DFT results

crystal; case; functional; result
hydrogen–antimony neutral-atom pair in isolation; putative electronic ground state; scalar-relativistic r2SCAN; "highest occupied molecular orbital energy at a separation of 0.25 Å -5.82 eV; highest occupied molecular orbital energy at a separation of 0.3 Å -5.92 eV; highest occupied molecular orbital energy at a separation of 0.35 Å -5.96 eV; highest occupied molecular orbital energy at a separation of 0.4 Å -5.97 eV; highest occupied molecular orbital energy at a separation of 0.45 Å -5.96 eV; highest occupied molecular orbital energy at a separation of 0.5 Å -5.97 eV"
selenium–gold neutral-atom pair in isolation; putative electronic ground state; scalar-relativistic r2SCAN; "highest occupied molecular orbital energy at a separation of 1.4 Å -5.20 eV; highest occupied molecular orbital energy at a separation of 1.5 Å -5.18 eV; highest occupied molecular orbital energy at a separation of 1.6 Å -5.19 eV; highest occupied molecular orbital energy at a separation of 1.8 Å -5.27 eV; highest occupied molecular orbital energy at a separation of 2 Å -5.39 eV; highest occupied molecular orbital energy at a separation of 2.2 Å -5.50 eV"
an isolated pair of neutral Ru and Lu atoms; lowest electronic state found; scalar-relativistic r2SCAN; "highest occupied molecular orbital energy at a separation of 1.4 Å -3.14 eV; highest occupied molecular orbital energy at a separation of 1.5 Å -3.35 eV; highest occupied molecular orbital energy at a separation of 1.6 Å -3.58 eV; highest occupied molecular orbital energy at a separation of 1.8 Å -3.82 eV; highest occupied molecular orbital energy at a separation of 2 Å -4.30 eV"
cobalt–strontium neutral-atom pair in isolation; putative electronic ground state; scalar-relativistic r2SCAN; "highest occupied molecular orbital energy at a separation of 0.6 Å -2.25 eV; highest occupied molecular orbital energy at a separation of 0.7 Å -2.80 eV; highest occupied molecular orbital energy at a separation of 0.8 Å -2.84 eV; highest occupied molecular orbital energy at a separation of 0.9 Å -2.89 eV; highest occupied molecular orbital energy at a separation of 1 Å -2.89 eV; highest occupied molecular orbital energy at a separation of 1.1 Å -2.87 eV"
an isolated pair of neutral Mn and Zr atoms; lowest electronic state found; scalar-relativistic r2SCAN; highest occupied molecular orbital energy at a separation of 2 Å -3.41 eV
germanium–indium neutral-atom pair in isolation; putative electronic ground state; scalar-relativistic r2SCAN; highest occupied molecular orbital energy at a separation of 2.4 Å -4.83 eV
magnesium–yttrium neutral-atom pair in isolation; putative electronic ground state; scalar-relativistic r2SCAN; "highest occupied molecular orbital energy at a separation of 0.5 Å -1.99 eV; highest occupied molecular orbital energy at a separation of 0.6 Å -3.26 eV; highest occupied molecular orbital energy at a separation of 0.7 Å -4.24 eV; highest occupied molecular orbital energy at a separation of 0.8 Å -3.89 eV; highest occupied molecular orbital energy at a separation of 0.9 Å -3.27 eV; highest occupied molecular orbital energy at a separation of 1 Å -3.18 eV"
sodium–molybdenum neutral-atom pair in isolation; putative electronic ground state; scalar-relativistic r2SCAN; "highest occupied molecular orbital energy at a separation of 1.1 Å -3.81 eV; highest occupied molecular orbital energy at a separation of 1.2 Å -3.29 eV; highest occupied molecular orbital energy at a separation of 1.3 Å -2.98 eV; highest occupied molecular orbital energy at a separation of 1.4 Å -2.92 eV; highest occupied molecular orbital energy at a separation of 1.5 Å -3.12 eV; highest occupied molecular orbital energy at a separation of 1.6 Å -3.69 eV"
an isolated pair of neutral W and Hg atoms; lowest electronic state found; scalar-relativistic r2SCAN; "highest occupied molecular orbital energy at a separation of 0.45 Å -4.46 eV; highest occupied molecular orbital energy at a separation of 0.5 Å -3.27 eV; highest occupied molecular orbital energy at a separation of 0.6 Å -3.71 eV; highest occupied molecular orbital energy at a separation of 0.7 Å -4.89 eV; highest occupied molecular orbital energy at a separation of 0.8 Å -4.62 eV; highest occupied molecular orbital energy at a separation of 0.9 Å -4.62 eV"
nickel–antimony neutral-atom pair in isolation; putative electronic ground state; scalar-relativistic r2SCAN; "highest occupied molecular orbital energy at a separation of 1.3 Å -5.30 eV; highest occupied molecular orbital energy at a separation of 1.4 Å -5.00 eV; highest occupied molecular orbital energy at a separation of 1.5 Å -4.79 eV; highest occupied molecular orbital energy at a separation of 1.6 Å -4.68 eV; highest occupied molecular orbital energy at a separation of 1.8 Å -4.60 eV; highest occupied molecular orbital energy at a separation of 2 Å -4.60 eV"
beryllium–bismuth neutral-atom pair in isolation; putative electronic ground state; scalar-relativistic r2SCAN; "highest occupied molecular orbital energy at a separation of 0.45 Å -3.04 eV; highest occupied molecular orbital energy at a separation of 0.5 Å -4.20 eV; highest occupied molecular orbital energy at a separation of 0.6 Å -6.92 eV; highest occupied molecular orbital energy at a separation of 0.7 Å -6.24 eV; highest occupied molecular orbital energy at a separation of 0.8 Å -6.39 eV; highest occupied molecular orbital energy at a separation of 0.9 Å -6.40 eV"
aluminum–zirconium neutral-atom pair in isolation; putative electronic ground state; scalar-relativistic r2SCAN; "highest occupied molecular orbital energy at a separation of 0.5 Å -4.14 eV; highest occupied molecular orbital energy at a separation of 0.6 Å -3.54 eV; highest occupied molecular orbital energy at a separation of 0.7 Å -3.41 eV; highest occupied molecular orbital energy at a separation of 0.8 Å -3.43 eV; highest occupied molecular orbital energy at a separation of 0.9 Å -3.92 eV; highest occupied molecular orbital energy at a separation of 1 Å -2.94 eV"